Sr$_2$Cu$_2$GeSi (P4mm, tetragonal) | PET-OMat-S (machine-learned potential) | energy of formation: -0.35 eV/atom
LaAg5 (P6/mmm) | DFT (LDA) | energy of formation: -0.16 eV/atom
GaVO$_4$ (F$\bar{4}$3m, cubic) | DFT (r2SCAN) | energy of formation: -2.29 eV/atom
CdZnIn$_4$O$_8$ (R3m, rhombohedral) | MACE-MPA-0 (machine-learned potential) | energy of formation: -1.61 eV/atom
Sr$_3$Tl$_2$As$_4$ (C2/m, monoclinic) | DFT (PBEsol) | energy of formation: -0.65 eV/atom
Fe$_2$Co$_3$Pt (P4mm, tetragonal) | DFT (PBEsol) (remark: doubtful: it relaxed to a cell whose proportions differ from the given one's by over 8%) | energy of formation: 0.01 eV/atom
BaMg$_2$Au$_2$ (I4/mmm, tetragonal) | DFT (r2SCAN) | energy of formation: -0.65 eV/atom
LiTlS (P3m1, trigonal) | DFT (r2SCAN) | energy of formation: -0.89 eV/atom
Sn$_5$Te (C2/m, monoclinic) | SOGGA | energy of formation: -0.10 eV/atom
NaLiBe$_2$P$_2$ (P$\bar{3}$m1, trigonal) | r2SCAN+rVV10 (remark: doubtful: it includes the strain energy of another functional's geometry) | energy of formation: -0.62 eV/atom
CaCd3 (Pm-3m) | DFT (PBEsol) | energy of formation: -0.23 eV/atom; vs expt.: CaCd3 (phase not stated): formation enthalpy -126 kJ/mol
SrPdZn (P$\bar{6}$m2, hexagonal) | DFT (PBEsol) | energy of formation: -0.50 eV/atom